| Compound | Symmetry | System | Method | Remark | Result | expt. |
|---|---|---|---|---|---|---|
| AuNi₃Ag₂Sn₂ | Pmm2, #25 | - | SevenNet-l3i5 (machine-learned potential) | - | mean atomic volume 16.0 A^3/atom | - |
| cubic SRO | - | - | DFT-PBEsol | - | density of states at the Fermi energy 0.569 states/eV per atom; spin polarisation of the electronic states near the Fermi level 6.88 %; maximum spin magnetic moment on a single atom 0.753 μB | SrRuO3 (perovskite, Pnma): ordered moment 1.4 μB (for Ru, neutron diffraction) |
| Hf₂TaNi₂Si₃ | Cm, #8 | - | DFT-PBEsol | - | mean atomic volume 14.4 A^3/atom | - |
| hexagonal close-packed ruthenium metal | - | -0.8% biaxial strain in the (10-10) plane | GFN1-xTB (tight binding) | - | strain-induced change in total energy 2.303 meV/atom; average of the two in-plane principal stresses (tension taken as positive) -4.065 GPa | - |
| ordered Hg₀.₅Zn₀.₅Se | R3m, #160 | - | Stillinger-Weber (force field) | without LO-TO splitting | ω_max(Γ) 317 cm⁻¹ | - |
| PdCoNi₂ | F4̄3m, #216 | - | PET-OMat-S (machine-learned potential) | doubtful: the cell is unstable against strain in DFT | C11 122.7 GPa; C12 201.3 GPa; C44 101.6 GPa | - |
| La₂Ni₅Cu₅ | Amm2, #38 | -4.5% biaxial strain in the (001) plane, other dimensions held | DFT-PBE | - | electronic density of states near the Fermi level (within about 0.4 eV) 0.480 states/eV per atom; strain-induced change in total energy 58.05 meV/atom; average of the two in-plane principal stresses (tension taken as positive) -15.20 GPa | - |
| ZrSSe | P3m1 | - | rev-vdW-DF2 | - | mean atomic volume 23.8 A^3/atom | - |